Calculated properties

We ran LC-ωPBE-D3(BJ)/SMD//B3LYP-D4 on the aqueous cleavage of the Ge-Si bond of GeH2-Si on an edge of a ten-atom cage cut from silicon and capped with H, as on a (100) face, with Si elsewhere (a cluster model of SiGe) by F⁻ (direct mechanism with no adduct intermediate, 3 additional explicit waters, etchant concentration 1 mol/L) (remark: this method missed its lab check) and found that its ΔG of the reactant complex vs. separated reactants (25 °C) is 31.9 kJ mol⁻¹, its Gibbs energy of the first transition state relative to the separated reactants (Ge-F forms, Ge-O forms and Ge-Si breaks, 25 °C) is 176.9 kJ/mol, its Gibbs energy with respect to the infinitely separated reactants of the intermediate with the bond cleaved and a new group attached to the centre at 25 °C is 174.6 kJ mol⁻¹, its Gibbs free energy of TS2 (Ge–F bond cleavage with H transfer) relative to the separated reactants at 25 °C is 174.5 kJ mol⁻¹ and its relative free energy of the product complex (PC) at 25 °C, with the sum of the isolated reactants set to zero is 83.8 kJ mol⁻¹.

We ran DD-RSH-CAM on Ir on Cd's site in zinc-blende CdS (F-43m) (remark: spin-orbit coupling matters here, and is left out; less sure for a partly filled d or f shell; a charge may not be stable) and found that its (3+/2+) CTL above the VBM is 0.26 eV and its (3+/2+) CTL below the CBM is 2.42 eV.

We ran PBEsol on r²SCAN geometries on an Y-on-Zr substitution in ZrB2 (P6/mmm, hexagonal) (remark: not checked against measurements; may not be converged with the cell's size) and found that its solution energy of Y relative to bulk Y and bulk Zr is 1.22 eV.

When a shorted metal/Zn0.67Mg0.33O/metal structure ((0001)-oriented wurtzite film, Zr(0001) electrodes) (hcp zirconium contacts strained to fit a film 8 cation layers thick, ordered alloy with the less common cation in zigzag chains, single polarization domain) is calculated with r²SCAN+rVV10 (remark: not checked against measurements; an interface reacted; carriers spilled into the film in r2SCAN+rVV10, so barriers and fields reflect a pinned band edge, not the interface), the out-of-plane electric field E_film (negative if opposed to the polarization P) is 5.3 MV/cm.

We ran DFT-HSE06 on a Ge dangling bond (backed by two Si and one Ge) with B in place of the Ge near the interface of SiO2 on relaxed Si0.25Ge0.75(001) (1.4 angstroms inside the Si0.25Ge0.75 from interface 1) (remark: one site in one model) and found that its total spin magnetic moment (q = -1) is 1 μ_B, its nearest-neighbor distance of the B atom, to Si, charge state -1 is 1.994 angstrom, its Q(B) from IAO analysis, charge state -1 is -0.68 e and its largest Hirshfeld atomic magnetic moment, on B, in charge state -1 is 0.42 μ_B.

We ran LAK with a full core hole on r²SCAN geometries on an O atom (neighbours Ga at 1.85 Å (which has 4 O), Zn at 2.03 Å (4 O), Zn at 2.04 Å (4 O), Zn at 2.07 Å (5 O)) in Ga-Zn-O in the amorphous phase (Ga:Zn at. ratio 1:1) (melt-quench model no. 8, without defects, 1 eV smearing, energy calibration from the experimental ZnO peak position) (remark: such values missed their lab check; a learned potential made the glass) and found that its onset energy of the oxygen K-edge NEXAFS spectrum at the 0.25 Mb level is 532.51 eV, its absorption-weighted mean photon energy ⟨E⟩ at the O K edge from 528 to 548 eV is 538.52 eV, its energy position of peak 1 of 2 in the O K-edge X-ray absorption near-edge structure is 534.7 eV and its position of the 2nd of 2 oxygen K-edge absorption peaks is 541.1 eV.

When S on C's site next to S on C's site in 4H-SiC (P63mc) (4H polytype, charge +1, spin 1/2, on the hexagonal site of C and the quasi-cubic site of C, about Cs symmetry, nucleus: Si with 4 C at 1.88 to 1.89 Å, 2.71 Å from the atom with the most spin) is calculated with PBEsol on HSE06 geometries (remark: the isotropic part lacks core polarization), the isotropic hyperfine constant a(²⁹Si) is 2.50 MHz and the ²⁹Si dipolar hyperfine coupling T (A∥ = a_iso + 2T) is -1.56 MHz.

We ran LDA on PBEsol geometries on randomly placed Al atoms on Si sites in CoSi2 (Fm-3m, cubic) (c = 5.8/100 per lattice site, or 9% relative to Si sites only) and found that its N(EF) is 0.40 states/(eV atom).

When the conversion of adsorbed HCOOH to adsorbed CHOH plus adsorbed oxygen on Rh(111) covered beforehand by 1.3 hfac per nm² (1.57 nm² cell, hfac: hexafluoroacetylacetonate) is calculated with harmonic transition-state theory on r²SCAN+rVV10//rev-vdW-DF2 (remark: the same calculation in rev-vdW-DF2 missed its lab check on clean surfaces' barriers; the barrier may be too high, as the path starts above the reactants' lowest state; the slab's lower magnetic state isn't used), the log10(kf/s⁻¹) at 200 °C is 1.0, the log10(kf/s⁻¹) at 300 °C is 3.0, the log10(kf/s⁻¹) at 400 °C is 4.4 and the log10 of the reverse rate constant in s⁻¹ at 300 °C, per site at unit coverages is 4.5.

We ran DD-PBE0 on HSE06 geometries on the vacancy–W complex (V_Hf–W_Hf) in ordered Hf0.5Zr0.5O2 (Pc, monoclinic) (polar orthorhombic phase, Hf and Zr in alternate (001) planes, charge -3, spin 1/2, about C1 symmetry, nucleus: Zr with 7 O at 2.03 to 2.26 Å, 3.42 Å from the atom with the most spin) and found that its atomic spin population (Voronoi partitioning) is 0.008 electrons.

When a substrate-free Hf0.5Zr0.5O2 film 6 cation layers thick, cut parallel to the (-111) plane of the monoclinic P21/c crystal (alternate hafnium and zirconium planes, bare faces, 2 scandium in place of hafnium and 1 oxygen vacancy per 44 Å² cell, dopants in the first cation layer from the surface) is calculated with PBEsol on r²SCAN+rVV10 geometries (remark: not checked against measurements), the Sc doping energy relative to bixbyite Sc2O3 as reactant and monoclinic HfO2 as product is 0.066 eV per Sc and the change in the vacuum level difference across the slab relative to the undoped slab (surface closer to the dopants minus surface farther away) is -0.78 eV.

When an O atom (neighbours Ga at 1.84 Å (which has 3 O), Ga at 1.93 Å (5 O), In at 2.10 Å (6 O); 4.67 Å from the defect) at an O vacancy holding one H (charge 0; as H on metal; the missing O was bonded to 1 In and 2 Ga; nearest metals Ga at 1.8 Å, In at 2.2 Å, Ga at 2.3 Å, Ga at 3.3 Å and Ga at 3.7 Å) in In-Ga-O in the amorphous phase (In:Ga at. ratio 1:2) is calculated with HSE06 on r²SCAN geometries (remark: not checked against measurements; a learned potential made the glass; this form is never the stable one in HSE06), the ¹⁷O Fermi contact term is -45.9 MHz, the ¹⁷O hyperfine principal value (smallest in magnitude) is -31.3 MHz, the principal ¹⁷O hyperfine coupling constant of intermediate magnitude is -31.5 MHz and the ¹⁷O hyperfine principal value (largest in magnitude) is -74.8 MHz.

When the reactant complex of the gas-phase insertion MoHCp(CO)3 + SiF2 → Mo(SiHF2)Cp(CO)3 (singlet) is calculated with ωB97X-D3(BJ), the entropy relative to the separated reactants at 298 K and 1 bar is -156.1 J/(mol K) and the q_Hirshfeld (first reactant fragment) is 0.15 e.

When the Li–B complex (Li_Mg–B_Mg) in MgO (Fm-3m, cubic) (charge 0, atom: Li with 6 O at 2.00 to 2.24 Å and 1 B at 2.43 Å, part of the defect) is calculated with DFT-r2SCAN, the ground-state Bader charge of Li is 0.86 e.

We ran HSE06 (partly with r²SCAN force constants) + T-matrix and Boltzmann transport on a Fe-on-Ga substitution in beta-Ga2O3 (C2/m, monoclinic) (octahedrally coordinated Ga site, +1 charge state, spin with 2 unpaired electrons, without carrier scattering, 1e20 cm⁻³ defects, at 300 K, single-mode RTA) (remark: the same calculation in r2SCAN missed its lab check on dopants that give free carriers; the defect's scattering is probably a little low; leaves out scattering by the defect's spin or reorientation; the change in the bonds probably reaches beyond the atoms calculated) and found that its ν at 50% cumulative κL is 2.2 THz and its mean free path below which phonons carry 50% of the heat is 76 nm.

When an O vacancy near the interface of amorphous SiO2 on β-Ga2O3(-201) (5.7 Å into the amorphous SiO2 from interface 1, at a site bonded to 2 Si) is calculated with DFT-r2SCAN (remark: one site in one model; a metastable level in HSE06; the same calculation in HSE06 missed its lab check), the (+1/0) defect level above EV of β-Ga2O3 is 0.13 eV.

We ran rev-vdW-DF2 on Rh substituting for one Nb atom at a depth of 4.6 Å in Nb(110) (remark: this method missed its lab check on pure metals) and found that its Rh_Nb defect formation energy with chemical potentials from solid Rh and solid Nb is -1.35 eV.

When C on O's site next to Hf on Al's site in α-Al2O3 (R-3c) (charge +1, atom: Hf with 5 O at 1.97 to 2.20 Å and 1 C at 2.17 Å, part of the defect) is calculated with HSE06 ΔSCF on r²SCAN geometries (remark: such values missed their lab check, which had only other elements; the frozen core may make Hf's shifts 10 to 20% too large), the Hf 4f core-level binding energy shift relative to substitutional Hf on the Al site in charge state +1 is -0.86 eV.

When an O vacancy with added H near the interface of orthorhombic Hf0.5Zr0.5O2(100) on amorphous SiO2 (5.7 Å into the amorphous SiO2 from interface 1) is calculated with DFT-HSE06 (remark: one site in one model; includes a wider rearrangement of the stack; not checked against measurements), the binding energy of H relative to a free H atom (positive if bound), charge state +1 before and after binding is 3.02 eV and the binding energy (positive if bound) relative to a free H atom (Fermi level at mid-gap of orthorhombic Hf0.5Zr0.5O2) is 2.42 eV.

When dissolved Si in Nb4N3 (I4/mmm, tetragonal) (Δμi ≤ 0 and vacancy E_f ≥ 0 as the only bounds on the rich limits, no limits from other compounds) is calculated with DFT-r2SCAN (remark: not checked against measurements), the Q_int (equilibrium, Nb-rich, from the most stable site) is 3.60 eV and the Q_int (equilibrium, N-rich, from the most stable site) is 5.13 eV.

We ran DFT-PBEsol on the band of the wag of AsH2 bonded to Si (one mode per cell) at the reacting site after the step AsH3(g) → AsH2* + H* (at an adatom and the nearest rest atom (bare Si and bare Si)) on clean Si(111)-2×2 with adatoms (lateral cell size 1.5 nm²) (remark: not checked against measurements; the product may have lower forms; rough, from few k-points) and found that its IR intensity per cell summed over both in-plane directions is 24 km/mol.

When the GeH2(OH)-SeGeH3 + H2O2 reaction in water (Ge–Se bond oxidation, cluster model of GeSe) (+3 explicit H₂O, c(etchant) = 1 mol/L, stepwise oxidation, alternative to the most favorable path found) is calculated with ωB97M-V/SMD//B3LYP-D4 (remark: this method missed its lab check; probably too high, as this functional overestimates saddles with a long O-O bond), the activation free energy at 25 °C (largest rise from the reactants or any earlier minimum) is 148.4 kJ mol⁻¹.

We ran DFT-PBEsol on randomly placed Sn atoms on Ru sites in Ru (P63/mmc, hexagonal) (6.2 for every 100 atomic sites of the perfect crystal) and found that its root mean square deviation (RMSD) of atomic positions from the lattice sites is 0.07 angstrom and its greatest principal strain in any simulation cell with respect to the perfect crystal of equal volume, uncertain by ≤2 points is 0.5 %.

When dissolved Pt in Ni2Al3 (P-3m1, trigonal) (Δμi ≤ 0 and vacancy E_f ≥ 0 as the only bounds on the rich limits, no limits from other compounds) is calculated with DFT-r2SCAN (remark: this method missed its lab check; this route is in doubt), the equilibrium activation energy Q for diffusion via Al vacancies in the Ni-rich limit, measured from its lowest-energy site is 3.60 eV and the activation energy for Al-vacancy-mediated diffusion at equilibrium under Al-rich conditions, referenced to the most stable site is 7.32 eV.